First-principles data

Compound	Symmetry	System	Functional	Remark	Result
wurtzite Al0.67Sc0.33N(0001) capacitor with short-circuited Mo(110) electrodes	-	8 cation planes thick, ordered alloy with zigzag chains of the rarer cation, bcc Mo strained to fit the film, single domain, with In in place of all the outermost cations at its top interface, at the top electrode	LDA on r2SCAN+rVV10 geometries	the same calculation in r2SCAN+rVV10 missed its lab check; an interface reacted; includes any change in the interface's bonding	n-type SBH difference between polarization states (away from minus toward the electrode) 0.34 eV
clean AlN(10-10)	-	N atom (in C5H16NSi2; bonded to H and 2 Si, and to Al of the surface) of reacted SiMe3(NHSiMe3) (split into C5H16NSi2 (on Al and N) and CH3 (on Al)), coverage 0.59 × 10¹⁴ cm⁻²	r2SCAN on r2SCAN+rVV10 geometries	other products may be lower	ground-state Bader charge of N -1.99 e; Bader atomic charge q(N) in the core-hole final state, hole charge counted -1.59 e; Bader electron gain ΔN of the adsorbate in response to core ionization (overestimates the transferred charge) 0.18
amorphous oxide of In and Zn in the atomic ratio 2:1	-	O atom (neighbours In at 2.08 Å (which has 5 O), In at 2.15 Å (6 O), In at 2.19 Å (6 O), In at 2.23 Å (6 O)), non-defective cell, melt-quench realization 4, spectrum broadened by 1 eV, photon energies calibrated using the experimental ZnO peak	r2SCAN with half a core hole	such values missed their lab check; a learned potential made the glass	O K-edge absorption onset at a cross section of 0.25 Mb 531.80 eV; O K-edge XAS centroid (528–548 eV) 538.61 eV; position of the 1st of 2 absorption peaks at the O K edge 534.0 eV; energy of the 2nd of 2 peaks in the O K-edge XANES 539.3 eV
p(2×2)-O/Ir(111) (0.25 ML, fcc hollow)	-	S atom (in OS; bonded to O, and to O and Ir of the surface) of reacted SOCl2 (split into ClOS (on Ir and O) and Cl (on Ir)), coverage 0.98 × 10¹⁴ cm⁻²	PBEsol ΔSCF on r2SCAN+rVV10 geometries	not checked against measurements; other products may be lower	ΔBE(S 2p3/2) vs. S bonded to O and 2 Cl in SOCl2(g) (adsorbate-free surface work function added) -3.14 eV
loss of one H atom from adsorbed CH3CH2OH to the Ru(0001) surface, leaving CH3CHOH* and H*, at a CH2CHCH2 precoverage of 2.9 per nm²	-	surface cell area 1.02 nm²	RPBE//rev-vdW-DF2	any barrier to entering the layer is left out	TS energy vs. gas-phase reactant 1.48 eV
WSe2	-	recoiling W atom, 2H stacking, CN = 6 (Se), 150-atom cell, 0 K, cell parameters from r2SCAN+rVV10, launched in the [1 -0.71 -0.29 -0.73] direction, 24° off the nearest bond, miss distance 1.0 Å from the Se atom 2.3 Å in front, one MD trajectory, 27.1 eV PKA	RPBE on r2SCAN geometries	not checked against measurements	trajectory maximum of E_pot − E_pot(perfect crystal) 20.09 eV
the gas-phase ligand exchange RuF5 + SiH3N(CH3)2 → Ru(N(CH3)2)F4 + SiH3F	-	-	transition-state theory with Eckart tunneling on ωB97M-V//ωB97X-D3(BJ)	not checked against measurements; in ωB97M-V at 300 °C it's limited by collisions, so only an upper bound; needs a change of spin, so may be far slower; overstated, as the saddle lies below the reactants	high-pressure-limit log10 reaction probability per collision at 100 °C on the quartet surface 0.0; high-pressure-limit log10 reaction probability per collision at 200 °C on the quartet surface 0.0; high-pressure-limit log10 reaction probability per collision at 300 °C on the quartet surface 0.0; high-pressure-limit log10 reaction probability per collision at 400 °C on the quartet surface 0.0
wurtzite-structure GaN with 33.3% of its cation sites occupied by Gd	-	film orientation (0001), biaxial strain -2%, one Ga32Gd16N48 SQS, switching path: uniform, via layered hexagonal	LDA	-	half the switched polarization along c 119.9 μC/cm²
acac ligand detachment from Mo(acac)3* to give Mo(acac)2* + acac* on Mo(110) with H preadsorbed at 9.1 × 10¹⁴ atoms/cm²	-	1.75 nm² cell, acac: acetylacetonate	optB88-vdW//rev-vdW-DF2	the same calculation in rev-vdW-DF2 missed its lab check on clean surfaces' barriers	intrinsic activation energy of the surface step, from the adsorbed reactant 0.46 eV; TS energy vs. gas-phase reactant -4.85 eV
Ru2Al3	I4/mmm, #139	Sc diffusion via vacancies, occupying the Al lattice site, associated with a missing Al atom	PBEsol on r2SCAN geometries	not checked against measurements; an upper bound; activation energies built on it missed their lab check	migration barrier within the (001) plane 1.18 eV; upper bound on the migration barrier for three-dimensional diffusion 3.67 eV; highest saddle-point energy for solute jumps, relative to the most stable solute–vacancy pair 0.64 eV
RhO(EtCp) adsorbed on Rh(100)	-	-	rev-vdW-DF2	a bond is so stretched that an adsorbate may be little more than its pieces	shortest bond from adsorbate Rh to surface Rh 2.58 angstrom; shortest adsorbate-to-substrate C–Rh bond distance 2.09 angstrom; shortest adsorbate-to-substrate O–Rh bond distance 1.90 angstrom; max. C-C bond length (adsorbate) 1.52 angstrom; rhodium–hydrogen bond length in the adsorbate 1.95 angstrom; carbon–hydrogen bond length in the adsorbate 1.15 angstrom
an extra O atom in amorphous Ti60Ni40	-	in one cell, at the highest saddle of the easiest endless path, with nearby atoms Ti 1.93, Ni 1.96, Ti 1.97, Ti 2.08 Å away	r²SCAN	a learned potential made the glass	O imaginary frequency, lowest of 3 modes, frozen-host approximation 123 1/cm; O local vibrational mode (LVM) frequency (middle of three, fixed host) 415 1/cm; vibration frequency of the stiffest of the three oxygen modes in a static host 563 1/cm
BPSG (Si28B6P4O75 model, Si:B:P = 14:3:2)	-	reaction Si-O + HCl → Si-Cl + H-O of one molecule with one Si-O bond, at a typical Si–O–Si linkage of 147°, breaking bond 1.61 Å, target Si bonded to 4 O, leaving O to 2 Si	PBE0-D3(BJ) on r2SCAN+rVV10 geometries	the same calculation in r2SCAN+rVV10 missed its lab check on reaction energies; the glass is a bond-switching model	ΔE_rxn (vs. free molecule + empty glass, negative = favourable) 1.26 eV
clean Si(001)-(2×1) surface	-	band of the bend of SiH bonded to three Si (2 modes per cell) at the reacting site after the step Ge2H6(g) → Ge2H5* + H* (at neighbouring atoms of two dimers in one row (bare Si and bare Si)), cell area 2.4 nm²	rev-vdW-DF2	not checked against measurements; the product may have lower forms	integrated IR absorption intensity per cell, polarised along the surface normal 0.2 km/mol
1T-PtSe2-monolayer-supported In5 cluster	-	adsorption only, no surface reaction	PBEsol	the same calculation in r2SCAN+rVV10 missed its lab check	energy difference between heaped or upright and flat-lying structures (former minus latter) 0.40 eV
Sr4Ti3O10:La,Sc (RP structure, 2 La_Sr and 2 Sc_Ti per 2 f.u.)	-	lowest-energy configuration located, stress-free, space-group symmetry P1, ideal Ruddlesden-Popper axes with a ≤ b, clamped single domain at 0 K	PBEsol	the same calculation in r2SCAN+rVV10 missed its lab check; the Ruddlesden-Popper cell can't hold tilts that may lower it; the cell is polar, so this may be a frozen ferroelectric's response	lowest eigenvalue of ε(0) 26.3; intermediate principal static relative permittivity 72.5; static dielectric constant κ along the highest-permittivity principal axis 93.3
amorphous oxide of Ga and Zn in the atomic ratio 2:1	-	O atom (of a hydroxyl; neighbours Ga at 1.88 Å (which has 4 O), Ga at 1.93 Å (5 O); H at 0.973 Å; 0.97 Å from the defect) at interstitial H (charge +1; as a hydroxyl; nearest metals Ga at 2.5 Å, Ga at 2.6 Å, Ga at 2.7 Å, Zn at 2.9 Å and Ga at 2.9 Å), smeared by 1 eV, energy axis anchored to the peak position measured for ZnO	LAK with a full core hole on r2SCAN geometries	not checked against measurements; a learned potential made the glass; includes a lasting rearrangement of the glass	absolute height of the 1st of 3 peaks in the oxygen K-edge absorption spectrum 1.33 Mb; σ_abs at O K-edge peak 2 of 3 1.36 Mb; O K-edge XANES intensity at the top of peak 3 of 3 (as a cross section) 0.44 Mb
amorphous 2:1:2 indium-gallium-zinc oxide	-	O atom (of a hydroxyl; neighbours Zn at 1.99 Å (which has 4 O), Ga at 2.05 Å (6 O), Zn at 2.08 Å (5 O); H at 0.969 Å; 0.97 Å from the defect) at interstitial H (charge +1; as a hydroxyl; nearest metals Zn at 2.3 Å, Ga at 2.5 Å, Zn at 2.5 Å, In at 2.7 Å and Ga at 2.9 Å), smeared by 1 eV, energy axis anchored to the peak position measured for ZnO	r2SCAN with a full core hole	such values missed their lab check; a learned potential made the glass	O K-edge absorption onset at a cross section of 0.25 Mb 533.64 eV; O K-edge XAS centroid (528–548 eV) 539.68 eV; position of the 1st of 4 absorption peaks at the O K edge 535.7 eV; energy of the 2nd of 4 peaks in the O K-edge XANES 540.2 eV; energy of the 3rd of 4 absorption maxima at the oxygen K edge 542.5 eV; O K-edge XAS peak position (4th of 4 peaks) 546.6 eV
clean r-TiO2(110)	-	reaction InMe3 → InMe2* + Me* (dissociative adsorption), 1.15 nm² surface cell	rev-vdW-DF2//r2SCAN+rVV10	not checked against measurements; sensitive to the slab's thickness	adsorption energy before reaction (negative if bound) -0.79 eV; reaction energy with the separated reactants as the zero of energy, to the product -1.02 eV; E_rxn at the most stable site found (product vs. separated reactants) -1.31 eV
amorphous Ga-Zn oxide (Ga:Zn = 5:1)	-	Ga atom (bonded to 4 O; 3.21 Å from the defect) at interstitial H (charge -1; as a hydroxyl; nearest metals Ga at 2.3 Å, Ga at 2.4 Å, Ga at 2.6 Å, Ga at 2.7 Å and Zn at 3.1 Å)	HSE06 on r2SCAN geometries	such values missed their lab check; a learned potential made the glass; metals trap two of the electrons	⁷¹Ga QCC (C_Q) 24.8 MHz
monoclinic ZrO2	P21/c	Mg on Zr's site next to N on O's site, charge +2, spin 1/2, on the O site with 3 Zr at a mean 2.09 Å, about C1 symmetry, nucleus: Zr with 7 O at 2.04 to 2.47 Å, 3.54 Å from the atom with the most spin	PBEsol on HSE06 geometries	the isotropic part lacks core polarization	⁹¹Zr dipolar hyperfine term T (A∥ = a_iso + 2T) -1.12 MHz
As2Se3 (amorphous)	-	reaction As-Se + HCl → As-Cl + H-Se of one molecule with one As-Se bond, local geometry of one site selected for a low transition state: As–Se 2.42 Å, As–Se–As 105°, 3 Se nearest neighbours at the attacked As, 2 As at the leaving Se	r2SCAN+rVV10	this method missed its lab check on reaction energies; a learned potential made the glass; the attacked bond doesn't fully break	ΔE_rxn (vs. free molecule + empty glass, negative = favourable) 0.07 eV
zircon-type ZrSiO4	-	Zr-site vacancy, μ_tot(q = 0) = 0 μB, μ_tot(q = -1) = 1 μB, q = -1 in a metastable atomic configuration	r²SCAN	the spin is unsure; a lower electronic state was found; one charge is never the lowest (negative U); such values missed their lab check	Franck–Condon relaxation energy in charge state 0 after a vertical transition from charge state -1 1.47 eV; S (q = 0, from the q = -1 geometry) 24; effective phonon energy at charge 0, 0/-1 configuration coordinate 56 meV; Franck–Condon relaxation energy in charge state -1 after a vertical transition from charge state 0 3.39 eV; S (q = -1, from the q = 0 geometry) 90; effective phonon energy at charge -1, 0/-1 configuration coordinate 36 meV
Ir(111)/bcc Ta(110) CSL heterointerface containing Mg	-	solute replacing Ir at its most open site, area per solute 0.77 nm², 6:5 surface unit-cell matching, misorientation 19.5°, Ta ε = 0.8% / -1.3%	r²SCAN	not checked against measurements; an idealized interface, with no sites tried inside the Ta	dopant or impurity segregation energy, bulk Ir substitutional site as zero (negative if trapped) 0.92 eV
ZnO	-	S in an interstitial position, ground-state configuration along the migration path	r²SCAN	a rival form or path lies close; not checked against measurements	lowest eigenvalue of the elastic dipole tensor in charge state +2, with the Fermi level at the VBM (positive for lattice expansion) 22.7 eV; middle principal elastic dipole moment at charge +2, Fermi level at VBM (sign convention: positive expands the crystal) 26.4 eV; maximum eigenvalue of the elastic dipole tensor Pij for q = +2 and EF = E_VBM (positive = expansive) 30.9 eV
gas-phase ion-pair formation e⁻ + Co(vtms)(CO)2(NO) → Co(CO)2(NO)⁻ + SiMe3(vinyl)⁺ + e⁻	-	vtms: vinyltrimethylsilane	ωB97M-V//ωB97X-D3(BJ)	not checked against measurements; spin-contaminated	thermodynamic threshold energy at 0 K 8.58 eV
amorphous In-Ga-Zn oxide (In:Ga:Zn = 1:3:2)	-	O atom (bonded to 1 Ga and 3 Zn; 2.76 Å from the defect) at interstitial H (charge -1; as a hydroxyl; nearest metals Zn at 2.4 Å, Ga at 2.4 Å, In at 2.7 Å, Zn at 2.8 Å and Zn at 2.8 Å)	HSE06 on r2SCAN geometries	such values missed their lab check; a learned potential made the glass; metals trap two of the electrons, and in HSE06 such forms are almost never as stable as charge +1	C_Q(¹⁷O) -2.12 MHz
chlorine incorporated in place of oxygen in an amorphous oxide of In, Ga and Zn in the atomic ratio 1:1:4	-	oxygen site, nearest neighbors in the defect-free cell: Ga 1.84 Å, Zn 1.99 Å, In 2.18 Å, Zn 2.25 Å	r²SCAN	a learned potential made the glass; not checked against measurements; one site in one model	Fermi level, counted upwards from the conduction band minimum, at which the ion takes two electrons and parts into a neutral O vacancy and a distant ion (charge +1) 0.33 eV
amorphous oxide of In and Ga in the atomic ratio 2:1	-	In atom (bonded to 5 O; to 6 O without the defect; 2.56 Å from the defect) at an O vacancy holding one H (charge +1; as H on metal; the missing O was bonded to 4 In; nearest metals In at 2.2 Å, In at 2.2 Å, In at 2.5 Å, In at 2.6 Å and Ga at 3.6 Å)	r²SCAN	not checked against measurements; a learned potential made the glass; without the cell's charged background, about 0.2 eV higher per unit of positive charge; with the core hole its sign may differ	initial-state indium 1s core-electron binding energy minus its mean value in the film without defects 0.23 eV; In 1s BE shift (initial state only, same atom, defective minus pristine) 0.09 eV
the gas-phase ion-pair formation e⁻ + GeCl2(NMe2)2 → GeCl2(NMe2)⁻ + NMe2⁺ (rearranged) + e⁻	-	-	B2GP-PLYP-D3(BJ)//ωB97X-D3(BJ)	not checked against measurements	thermodynamic threshold energy at 0 K 5.80 eV
an O vacancy near the interface of HfO2 on GaN(0001)	-	2.5 Å into the amorphous HfO2 from interface 1, the Ga face, (0001), of GaN against HfO2, total charge +1, reaction: H in the O vacancy → the vacancy + H on a nearby anion	r²SCAN	one path at one site in one model; the end is hardly a minimum; only H's modes are counted; not checked against measurements	ZPE correction to Ea,fwd with ordinary hydrogen (protium) -0.086 eV; change in forward barrier height due to zero-point energy, deuterated -0.060 eV; zero-point energy correction to the reverse barrier for hydrogen -0.120 eV; ZPE correction to the reverse activation energy (D) -0.085 eV; ZPE(final state) − ZPE(initial state), H isotope 0.035 eV; change in reaction energy due to zero-point energy, deuterated 0.025 eV
gaseous FeCpCl(CO)2	-	name: dicarbonylchloro(cyclopentadienyl)iron	G0W0@ωB97X-D3(BJ)//ωB97X-D3(BJ)	not checked against measurements	binding energy of occupied level 19, counted from the highest, with levels of like energy grouped 22.7 eV; binding energy of occupied level 20, counted from the highest, with levels of like energy grouped 23.5 eV; binding energy of occupied level 21, counted from the highest, with levels of like energy grouped 28.0 eV; binding energy of occupied level 22, counted from the highest, with levels of like energy grouped 35.2 eV